Simulation summary

| Compound | Space group | Theory | Remark | Magnetization M [μB per atom] |
|---|---|---|---|---|
| Cu$_{2}$Co$_{2}$Pd$_{12}$S$_{7}$ | P-43m | DFT-r2SCAN | the magnetic order is undecided | 0.00 |
| NbGa$_{3}$B$_{2}$ | P-3m1 | DFT-r2SCAN | - | 0.00 |